We ran DD-PBE0 on HSE06 geometries on the F_N-Mn_Ga associate in hexagonal GaN (charge -1, spin 5/2, about C1 symmetry, nucleus: Ga with 4 N at 1.92 to 1.95 Å, 3.24 Å from the atom with the most spin) (remark: the isotropic part lacks core polarization) and found that its isotropic hf interaction constant a of ⁶⁹Ga is 10.9 MHz and its dipolar hyperfine coupling T(⁶⁹Ga) (A∥ = A_iso + 2T) is 0.71 MHz.